crystal  space group  case  functional  result
Al₂As₂Sr  R3̄m  germanium substituting for aluminum, 1 out of 14  HSE06  calculated maximum bandgap in the neighbourhood of the Fermi energy 0.248 eV; calculated E_gap (HOMO-LUMO) 0.136 eV; net μ_spin per cell 0.991 μB; largest on-site spin moment 0.123 μB
Au₂Ca₂La  P4/mbm  -  PET-OMat-S (machine-learned potential)  cell volume per atom 28.4 Å³ per atom